{"compound": "monoclinic MoAsO4", "space_group": "No. 14", "method": "r2SCAN+U", "net magnetic moment μ [μB per atom]": 0.00}
{"compound": "monoclinic LaYSiS5", "space_group": "No. 14", "method": "r2SCAN+rVV10", "theoretical density [g/cm³]": 3.56, "E_compound − E_competing phases [meV per atom]": 33, "cohesive energy [eV atom⁻¹]": 5.44}
{"compound": "monoclinic Zn2Fe7O12", "space_group": "No. 8", "method": "r2SCAN+U", "theoretical density [g/cm³]": 5.24, "E_compound − E_competing phases [meV per atom]": 3}
{"compound": "Li2Ti2VN5", "space_group": "Cc", "method": "r²SCAN", "net magnetic moment μ [μB per atom]": 0.00}
{"compound": "tetragonal Mg5Be7As8", "space_group": "No. 111", "method": "r2SCAN+rVV10", "theoretical density [g/cm³]": 3.51, "E_compound − E_competing phases [meV per atom]": 101, "cohesive energy [eV atom⁻¹]": 3.43}
{"compound": "orthorhombic Zr2SiN4", "space_group": "No. 70", "method": "r²SCAN", "formation energy [eV atom⁻¹]": -1.54}
{"compound": "trigonal ScW2Re2C4", "space_group": "No. 164", "method": "r²SCAN", "theoretical density [g/cm³]": 13.95, "E_compound − E_competing phases [meV per atom]": 41, "cohesive energy [eV atom⁻¹]": 7.49, "density of states at the Fermi energy [per eV per atom]": 0.26}
{"compound": "tetragonal FeMoF6", "space_group": "No. 91", "method": "r2SCAN+U", "compression modulus [GPa]": 49}
{"compound": "tetragonal KNiO2", "space_group": "No. 122", "method": "r²SCAN", "compression modulus [GPa]": 64}
{"compound": "monoclinic CuNiFeKrS4", "space_group": "No. 11", "method": "r2SCAN+rVV10", "formation energy [eV atom⁻¹]": -0.09}
{"compound": "hexagonal Ti3Mn2Si3", "space_group": "No. 193", "method": "r²SCAN", "formation energy [eV atom⁻¹]": -0.66}
{"compound": "triclinic C20H18O2N4", "space_group": "No. 2", "method": "HSE06+D3", "calculated bandgap [eV]": 1.33}
{"compound": "monoclinic Si3O5NH", "space_group": "No. 8", "method": "derived from the RPA on the volume (on r2SCAN's orbitals)", "RPA mass density [g/cm³]": 1.81}
{"compound": "monoclinic Au2(O2)F6", "space_group": "No. 12", "method": "r2SCAN+rVV10", "formation energy [eV atom⁻¹]": -0.88}
{"compound": "tetragonal CrNb15O13", "space_group": "No. 123", "method": "r2SCAN+DMFT at 600 K", "spectral weight on magnetic ions normalised to the total at the poorer edge of the DMFT energy gap, assigned 0 if there is no gap or a broad band sets it [%]": 0.00}
{"compound": "SrW2O7", "space_group": "P-1", "method": "r²SCAN", "formation energy [eV atom⁻¹]": -2.60}
{"compound": "orthorhombic LiMnSBr", "space_group": "No. 31", "method": "r2SCAN+U+rVV10", "compression modulus [GPa]": 37}
{"compound": "rhombohedral Na3Os2Sb5", "space_group": "No. 166", "method": "r²SCAN", "formation energy [eV atom⁻¹]": -0.06}
{"compound": "LaTiVO6", "space_group": "P4mm", "method": "r²SCAN", "theoretical density [g/cm³]": 4.97, "E_compound − E_competing phases [meV per atom]": 155, "cohesive energy [eV atom⁻¹]": 6.51}
{"compound": "tetragonal CsCuMoS4", "space_group": "No. 82", "method": "HSE06", "calculated bandgap [eV]": 2.17}
{"compound": "hexagonal Sc3Ge2", "space_group": "No. 186", "method": "r²SCAN", "net magnetic moment μ [μB per atom]": 0.00}
{"compound": "orthorhombic Sr2LaSi", "space_group": "No. 63", "method": "r²SCAN", "volume [A^3/atom]": 40.5}
{"compound": "triclinic Ga2O2(SeO3)", "space_group": "No. 1", "method": "r2SCAN+rVV10", "calculated bandgap [eV]": 3.94}
{"compound": "Mo3SiC2", "space_group": "P-6m2", "system": "no spin", "method": "r²SCAN", "volume [A^3/atom]": 11.8}
{"compound": "trigonal Mn6W2O9", "space_group": "No. 162", "method": "r2SCAN+U", "compression modulus [GPa]": 144}
{"compound": "rhombohedral In3MoO6", "space_group": "No. 146", "system": "start: HSE06", "method": "spin-polarised G0W0 from HSE06", "height of the lowest empty d state above the conduction band bottom from one-shot GW on top of HSE06 [eV]": 2.43}
{"compound": "theta-TaN", "space_group": "No. 187", "method": "r²SCAN", "shear modulus G [GPa]": 258.1, "Young's modulus of elasticity [GPa]": 625, "expt.": "TaN (hexagonal): Young's modulus 590 GPa"}
{"compound": "hexagonal CuAl3O5", "space_group": "No. 194", "method": "r²SCAN", "volume [A^3/atom]": 9.5}
{"compound": "antifluorite Ca2Si", "method": "r2SCAN+rVV10", "net magnetic moment μ [μB per atom]": 0.00}
{"compound": "triclinic MgSn2Sb2", "space_group": "No. 1", "method": "r2SCAN+rVV10", "volume [A^3/atom]": 34.5}
{"compound": "Ca7Cu17O24", "space_group": "Pmm2", "method": "r2SCAN+U", "maximum on-site magnetic moment [μB]": 0.69, "magnetisation μ0M [T]": 0.00, "energy of the lowest non-ferromagnetic order relative to the ferromagnetic state [meV per magnetic atom]": -106}
{"compound": "tetragonal NbCoC", "space_group": "No. 129", "method": "r²SCAN", "compression modulus [GPa]": 236}